{"formula": "Ba2Sr3CaMg2Si4O16", "sg": "Pm, #6", "xc": "r2SCAN", "crystallographic density Dx [g/cm3]": 4.56}